Simulation summary

With r2SCAN, we obtain for YMg2Ga4 (C2/c) a states at the Fermi level per eV per atom of its element (Y 4d) of 0.75, a states at the Fermi level per eV per atom of its element (Ga 4s) of 0.077 and a states at the Fermi level per eV per atom of its element (Ga 4p) of 0.38.
With r2SCAN, we obtain for Hf2Au6Zn (C2/m) a nearest neighbours (Au–Zn) of 2.80 Å and a nearest neighbours (Hf–Au) of 2.83 Å.
Calculations on Y3Mg3PdCuAl (P-6) with r2SCAN yield a permittivity at 633 nm (ε1) of -7.3 and a permittivity at 633 nm (ε2) of 21.
Calculations on Zr4InGaN2 (P-6m2) with r2SCAN yield a plasma frequency of 3.38 eV, a rms Fermi velocity of 5.17 ×10⁵ m/s, a resistivity times mean free path of 23.5 ×10⁻¹⁶ Ω m², a lowest plasma frequency of 1.63 eV, a highest plasma frequency of 3.97 eV and a resistivity times mean free path along best axis of 17.4 ×10⁻¹⁶ Ω m².
With r2SCAN, we obtain for La2ScPt3Ga4 (P-4m2) a quadrupole coupling size (Sc) of 4.70 MHz and a highest NQR line (Sc) of 1.01 MHz.
Calculations on MgPtSn2 (P21/m) with r2SCAN yield a resistivity times mean free path along worst axis of 28.2 ×10⁻¹⁶ Ω m².
Calculations on Cs2RbGaBi2 (Ibam) with r2SCAN+rVV10 yield a hole mass (along c) of 0.79 m_e, a hole mass (along a) of 0.95 m_e and a hole mass (along b) of 1.7 m_e.
Calculations on Zr4RuBi2 (I4/mcm) with r2SCAN yield an electrons per atom (filled shells, Zr 4d) of 3.0, a band centre from the Fermi level (filled shells, Zr 4d) of -1.95 eV, an electrons per atom (filled shells, Ru 4d) of 7.2, a band centre from the Fermi level (filled shells, Ru 4d) of -2.84 eV, an electrons per atom (filled shells, Bi 6s) of 1.7 and a band centre from the Fermi level (filled shells, Bi 6s) of -11.21 eV.